Computed values

At the PBEsol on r2SCAN+rVV10 geometries level, perovskite BaZrO3 with 1 Ce for Zr in 8 formula units (stress-free, space group R-3, pseudocubic axes a ≤ b ≤ c) (remark: not checked against measurements) shows a ⟨Z*aa⟩ of Ce of 5.63 e, a mean Born charge of cerium in the b direction of 5.63 e, a ⟨Z*cc⟩ of Ce of 5.63 e, a ⟨Z*aa⟩ of O of -2.93 e, a mean Born charge of oxygen in the b direction of -2.93 e and a ⟨Z*cc⟩ of O of -2.93 e.